crystal	symmetry	functional	result
orthorhombic HgBeTe₂ (mercury beryllium telluride)	Pna2₁, #33	r2SCAN+rVV10	electrons per atom (filled shells, Hg 5d) 10; band centre from the valence band top (filled shells, Hg 5d) -6.97 eV; electrons per atom (filled shells, Te 5s) 1.6; band centre from the valence band top (filled shells, Te 5s) -11.36 eV; electrons per atom (filled shells, Te 5p) 4.5; band centre from the valence band top (filled shells, Te 5p) -2.62 eV
Hf<sub>4</sub>WIn<sub>3</sub>	P4/mmm, no. 123	r²SCAN	electrons per atom (filled shells, In 5p) 2.3; band centre from the Fermi level (filled shells, In 5p) -3.15 eV
LaMn2Ir3	P6/mmm	r²SCAN	electrons per atom (filled shells, La 5d) 2.3; band centre from the Fermi level (filled shells, La 5d) -2.68 eV; electrons per atom (filled shells, La 4f) 0.2; band centre from the Fermi level (filled shells, La 4f) -1.79 eV; electrons per atom (filled shells, Mn 3d) 5.5; band centre from the Fermi level (filled shells, Mn 3d) -2.87 eV
TiNb<sub>2</sub>Ga	P4/mmm, no. 123	r²SCAN	electrons per atom (filled shells, Ti 3d) 2.8; band centre from the Fermi level (filled shells, Ti 3d) -1.45 eV; electrons per atom (filled shells, Nb 4d) 4.3; band centre from the Fermi level (filled shells, Nb 4d) -1.90 eV; electrons per atom (filled shells, Ga 4s) 1.1; band centre from the Fermi level (filled shells, Ga 4s) -7.09 eV
LiBeSb	P6<sub>3</sub>mc, no. 186	r²SCAN	electrons per atom (filled shells, Sb 5s) 1.3; band centre from the valence band top (filled shells, Sb 5s) -10.13 eV; electrons per atom (filled shells, Sb 5p) 3.7; band centre from the valence band top (filled shells, Sb 5p) -3.41 eV
Rb2Hg2Bi	Immm	r2SCAN+rVV10	electrons per atom (filled shells, Rb 4p) 6.0; band centre from the Fermi level (filled shells, Rb 4p) -12.67 eV; electrons per atom (filled shells, Hg 5d) 10; band centre from the Fermi level (filled shells, Hg 5d) -7.51 eV; electrons per atom (filled shells, Bi 6s) 1.9; band centre from the Fermi level (filled shells, Bi 6s) -10.63 eV
Sr(AsF6)(BF4)	Pnma	r²SCAN	electrons per atom (filled shells, B 2p) 0.8; band centre from the valence band top (filled shells, B 2p) -4.22 eV; electrons per atom (filled shells, As 4s) 0.6; band centre from the valence band top (filled shells, As 4s) -8.70 eV; electrons per atom (filled shells, As 4p) 0.9; band centre from the valence band top (filled shells, As 4p) -4.95 eV
La<sub>2</sub>ScRh<sub>3</sub>Ge<sub>4</sub>	P-4m2, no. 115	r²SCAN	electrons per atom (filled shells, La 5d) 2.1; band centre from the Fermi level (filled shells, La 5d) -2.42 eV; electrons per atom (filled shells, La 4f) 0.2; band centre from the Fermi level (filled shells, La 4f) -1.58 eV; electrons per atom (filled shells, Sc 3d) 1.8; band centre from the Fermi level (filled shells, Sc 3d) -1.74 eV
Ca<sub>2</sub>CuZn<sub>2</sub>Sb<sub>3</sub>	P6<sub>3</sub>/mmc, no. 194	r2SCAN+rVV10	electrons per atom (filled shells, Sb 5p) 4.7; band centre from the Fermi level (filled shells, Sb 5p) -3.10 eV
Y5Zn2Te2	Cmcm	r2SCAN+rVV10	electrons per atom (filled shells, Te 5p) 4.5; band centre from the Fermi level (filled shells, Te 5p) -4.21 eV
Sr2ScPaS6	P21/c	r2SCAN+rVV10	electrons per atom (filled shells, Sc 3d) 1.6; electrons per atom (filled shells, Pa 6d) 2.9; electrons per atom (filled shells, Pa 5f) 1.7; band centre from the valence band top (filled shells, Pa 5f) -0.97 eV; electrons per atom (filled shells, S 3p) 4.8; band centre from the valence band top (filled shells, S 3p) -1.47 eV
NaSnP	P6<sub>3</sub>mc, no. 186	r2SCAN+rVV10	electrons per atom (filled shells, Sn 5s) 1.6; band centre from the valence band top (filled shells, Sn 5s) -6.70 eV; electrons per atom (filled shells, Sn 5p) 2.4; electrons per atom (filled shells, P 3p) 3.9; band centre from the valence band top (filled shells, P 3p) -2.79 eV
NaLi<sub>2</sub>(NH)(NH<sub>2</sub>)	Pm, no. 6	r²SCAN	electrons per atom (filled shells, N 2p) 4.6; band centre from the valence band top (filled shells, N 2p) -2.84 eV; electrons per atom (filled shells, H 1s) 0.4; band centre from the valence band top (filled shells, H 1s) -6.50 eV
Ca2Ga5Ge	Cmcm	r²SCAN	electrons per atom (filled shells, Ge 4p) 3.4; band centre from the Fermi level (filled shells, Ge 4p) -2.91 eV
AgRhSnS<sub>4</sub>	Imma, no. 74	r²SCAN	electrons per atom (filled shells, Ag 4d) 9.8; band centre from the valence band top (filled shells, Ag 4d) -3.36 eV; electrons per atom (filled shells, Rh 4d) 7.8; band centre from the valence band top (filled shells, Rh 4d) -2.65 eV; electrons per atom (filled shells, Sn 5s) 1.3; band centre from the valence band top (filled shells, Sn 5s) -7.83 eV
Sr<sub>2</sub>GeS<sub>4</sub>	P2<sub>1</sub>/m, no. 11	r2SCAN+rVV10	electrons per atom (filled shells, Ge 4s) 1.2; band centre from the valence band top (filled shells, Ge 4s) -10.10 eV; electrons per atom (filled shells, Ge 4p) 2.3; electrons per atom (filled shells, S 3p) 5.0; band centre from the valence band top (filled shells, S 3p) -1.92 eV